Mn-Co-Pt-Ni compound MnCoPtNi in Imma
functional: PBEsol
mean distance from Mn to its 12 nearest neighbours: 2.572 Å

Hf<sub>3</sub>S<sub>4</sub>Se<sub>2</sub> in C2/m, two-dimensional (2D) nanosheet, layer number N = 1
functional: PBE+D3(BJ)
energy of formation: -1.48 eV per atom

Si<sub>2</sub>CSn in Cm
functional: LAK
calculated band gap: 0.00 eV

Ge<sub>2</sub>SiC(11-20) surface in P3m1, d<sub>slab</sub> = 9.0 Å
functional: RPBE
remark: doubtful: the gap is so narrow that the bands may be crossed or inverted
calculated smallest direct gap: 0.179 eV

Ti-Ta-Ru compound TiTaRu<sub>2</sub> in P4/mmm, (110) surface plane, d<sub>slab</sub> = 6.5 Å
functional: PET-OMat-S (machine-learned potential)
surface energy: 2.29 J/m²

LaSc3Ge4Si4 in C222
functional: PBE
mean distance from Sc to its 12 nearest neighbours: 3.098 Å

L10-ordered MnGa(110) surface, d<sub>slab</sub> = 9.6 Å
functional: PBE
net moment: 1.40 μB per atom

W<sub>2</sub>MoC<sub>3</sub> (tungsten molybdenum carbide) in P-6m2, point defect V<sub>C</sub><sup>×</sup> (next to 3 Mo and 3 W), 24 atoms per supercell
functional: r2SCAN
density of states within about 0.4 eV of the Fermi level: 0.281 states/eV per atom

Bi<sub>2</sub>SeTe<sub>2</sub> in R3m, two-dimensional (2D) nanosheet, 2L
functional: PBE+D3(BJ)
remark: doubtful
electron affinity: 5.04 eV

TaNbC2 in P-3m1, (10-10) surface, 13.5 Å film
functional: PBEsol
surface energy: 2.25 J/m²

ScIn<sub>2</sub>AlN<sub>4</sub> (scandium indium aluminum nitride) in Cm, (010) surface plane, d<sub>slab</sub> = 8.5 Å
functional: PBE
ionization potential: 4.79 eV

Hg<sub>3</sub>Zn<sub>3</sub>Te<sub>5</sub>Se in P31m
functional: PET-MAD-S 1.6 (machine-learned potential)
energy of formation: -0.39 eV per atom

NbWSe<sub>4</sub> (niobium tungsten selenide) in P-6m2, point defect In<sub>W</sub>, 1 out of 4
functional: r2SCAN
remark: doubtful
density of states within about 0.4 eV of the Fermi level: 0.620 states/eV per atom

YSc<sub>3</sub>AlN<sub>5</sub> (yttrium scandium aluminum nitride) in Cm, point defect Mn<sub>Sc</sub> (site 3 of 3), 1 out of 9
functional: r2SCAN
net spin moment of the cell: 4 μB
largest spin moment on one atom: 3.381 μB

Rh-Co compound RhCo<sub>4</sub> in I4/m, (110) surface plane, d<sub>slab</sub> = 11.9 Å
functional: PBEsol
work function: 4.39 eV

Ta<sub>2</sub>CoNiSi<sub>2</sub> (tantalum cobalt nickel silicide) in R3m, point defect Co<sub>Ni</sub><sup>×</sup>, 24-atom supercell, referenced to the pure elements
functional: PBE
remark: doubtful: it includes the strain energy of another functional's geometry
defect formation energy: -0.82 eV